Simulation summary

Crystal & Symmetry & System & Theory & Remark & Result \\
\hline
amorphous In-Ga-O with In:Ga = 2:1 & - & O atom (bonded to 1 In and 2 Ga; to 2 In and 2 Ga without the defect; 2.83 Å from the defect) at an O vacancy (charge +2; the missing O was bonded to 2 In and 1 Ga; nearest metals Ga at 2.6 Å, In at 2.6 Å, In at 2.8 Å, In at 3.2 Å and In at 3.4 Å) & r2SCAN meta-GGA & such values missed their lab check; a learned potential made the glass; includes a lasting rearrangement of the glass & quadrupole coupling C_Q of ¹⁷O 5.49 MHz; field-gradient asymmetry η 0.42 \\
the product complex of the gas-phase ligand exchange MoOCl4 + Al(N(CH3)2)3 → MoO(N(CH3)2)Cl3 + Al(N(CH3)2)2Cl & - & singlet & ωB97X-D3(BJ) & - & Mo-Cl distance (bond that the reaction breaks) 2.49 Å; Mo-Cl Mayer bond order (bond that the reaction breaks) 0.71; Al-N distance (bond that the reaction breaks) 1.93 Å; Al-N Mayer bond order (bond that the reaction breaks) 0.62; Mo-N distance (bond that the reaction forms) 2.35 Å; Mo-N Mayer bond order (bond that the reaction forms) 0.44 \\
cubic SrTiO3 (Pm-3m) with La on 12.5% of the Sr sites (2.1×10²¹ cm⁻³) & - & periodic array of neutral dopants, at the undoped r2SCAN lattice, no spin-orbit coupling & r2SCAN meta-GGA & the same calculation in HSE06 missed its lab check; forms that distort the whole host were lower & calculated change in the band gap on doping (between the host-like band edges) 0.229 eV \\
ZB InAs & - & tin incorporated on the arsenic sublattice (Sn$_{\mathrm{As}}$), defect charge +1, spin moment 2 μ$_{B}$, concentration 1·10²⁰ cm⁻³, neglecting scattering by free electrons and holes & r2SCAN + T-matrix and Boltzmann transport & this method missed its lab check on dopants that give free carriers; the defect's scattering is probably a little low; leaves out scattering by the defect's spin or reorientation; rough, as its electronic state depends on the k-points; the host's gap nearly or wholly closes in this functional; sensitive to a small gap between the defect's levels & lattice thermal conductivity at 300 K (free paths limited by boundaries to 20 nm) 2.41 W/(m K); lattice thermal conductivity at 300 K (free paths limited by boundaries to 100 nm) 4.39 W/(m K); lattice thermal conductivity at 300 K (free paths limited by boundaries to 1000 nm) 7.71 W/(m K) \\
amorphous In-Zn oxide (In:Zn = 1:1) & - & Zn atom (neighbours O at 1.89, 1.93, 1.99 and 2.07 Å; nearest metal Zn at 2.82 Å; 2.58 Å from the defect) at interstitial H (charge +1; as a hydroxyl; nearest metals Zn at 2.3 Å, Zn at 2.3 Å, Zn at 2.6 Å, Zn at 2.9 Å and In at 3.0 Å) & HSE06 on r2SCAN geometries & such values missed their lab check; a learned potential made the glass & quadrupole coupling C_Q of ⁶⁷Zn 23.4 MHz; field-gradient asymmetry η 0.89 \\
low quartz (SiO$_{2}$) & - & technetium incorporated on the silicon sublattice (Tc$_{\mathrm{Si}}$), net magnetization 3 μB (q = -2), 4 μB (q = -3), metastable geometry for q = -2 & HSE06 hybrid DFT & an unsure charge correction & transition level above valence band (-2/-3) 7.28 eV; transition level below conduction band (-2/-3) 0.54 eV \\
solid Os(C17H29)(CO)2H (C17H29 has SMILES CC(C)c1c[c-](C(C)C)c(C(C)C)c1C(C)C) & - & molecular lattice, sp. gr. C2/c, primitive-cell Z = 4, hypothetical packing borrowed from the Ru congener, ordered version of a disordered structure & rev-vdW-DF2 & this method missed its lab check on differences between like compounds; melting and decomposition are ignored; this method overstates metal-organics' vapor pressures, on average over tenfold; this functional's sublimation energies depend on the pseudopotentials & log10 of the vapor pressure in Pa (25 °C) -3.3; log10 of the vapor pressure in Pa (75 °C) -0.4; log10 of the vapor pressure in Pa (125 °C) 1.9; log10 of the vapor pressure in Pa (175 °C) 3.6; sublimation temperature at a vapor pressure of 1 Torr 405 K \\
ScAl$_{7}$N$_{8}$ & Cm & lithium in an interstitial position (Li$_{\mathrm{i}}$), atomically ordered alloy & r2SCAN with HSE06 band edges & a lower state may be missing; a further charge may be stable & highest stable charge 1 e; lowest stable charge 0.00 e \\